Computed values

compound & symmetry & functional & energy above the hull (EAH) [meV per atom] & cohesion energy [eV per atom] & ρ [g/cm³] \\
\hline
Cs6CaF8 & R-3 & r2SCAN meta-GGA & 53 & 3.98 & 4.53 \\